cubic Laves phase PuIr2 by LDA -> N(E) within ~0.4 eV of E_F 2.169 states/eV per atom, spin polarization ratio near the Fermi energy 70.80 %, largest on-site spin moment 4.701 μ_B
V2AlC MAX phase in P63/mmc by HSE06 -> N(E) within ~0.4 eV of E_F 0.403 states/eV per atom
ZrTiW2Si8 in C222, neutral silicon vacancy (next to 5 Si, 2 Ti, 2 W and 1 Zr), 24 atoms/cell by PBEsol -> N(E) within ~0.4 eV of E_F 0.322 states/eV per atom
Mo3Ni2N in P4132 by HISS (remark: doubtful: the average over energy may be far from the value at the Fermi level itself, and can even change the other way) -> N(E) within ~0.4 eV of E_F 0.387 states/eV per atom
ZrTi3Zn8 in P3m1, neutral titanium vacancy (next to 1 Ti, 12 Zn and 3 Zr), 36 atoms/cell by r²SCAN -> N(E) within ~0.4 eV of E_F 0.471 states/eV per atom, spin polarization ratio near the Fermi energy -3.90 %, net μ_spin per cell 13.85 μ_B, largest on-site spin moment 1.373 μ_B
TiV3Ru8Ni4 in I4/mmm by HSE06 -> N(E) within ~0.4 eV of E_F 0.623 states/eV per atom, ω_max(Γ) of the simulation cell 268.4 cm^-1, ΔH_mix relative to VRu2Ni (P4/mmm) and TiRu2Ni (P4/mmm) 0.084 meV/atom
La4ZrSc3Bi2Sb2 in C2 by HSE06 -> N(E) within ~0.4 eV of E_F 0.921 states/eV per atom
P-Ti3AlC, silicon-for-carbon substitution, substituted fraction x = 1/8 by PBEsol -> N(E) within ~0.4 eV of E_F 0.716 states/eV per atom
CaYPd6 in P-6m2, neutral Pd vacancy (site 2 of 2), 24-atom cell by SCAN+rVV10 -> N(E) within ~0.4 eV of E_F 0.633 states/eV per atom
Ta2W2MoSi10 in Fmm2, tin-for-tantalum substitution (site 1 of 2), substituted fraction x = 1/6 by HSE06 -> N(E) within ~0.4 eV of E_F 0.138 states/eV per atom
fcc Rh, neutral rhodium vacancy, 27 atoms/cell by r²SCAN -> N(E) within ~0.4 eV of E_F 1.422 states/eV per atom
HfZr4TiSi4 in P4/m by r²SCAN -> N(E) within ~0.4 eV of E_F 0.748 states/eV per atom
Ta2RuCo5 in Cmmm by r²SCAN -> N(E) within ~0.4 eV of E_F 0.921 states/eV per atom
Ir3Cu4Al3 in P-1 by HSE06 -> N(E) within ~0.4 eV of E_F 0.273 states/eV per atom
ScZn2Ga in P4/mmm, tin-for-gallium substitution, substituted fraction x = 1/8 by HSE06 -> N(E) within ~0.4 eV of E_F 0.417 states/eV per atom
Ag4Al7 in P1 by HSE06 -> N(E) within ~0.4 eV of E_F 0.271 states/eV per atom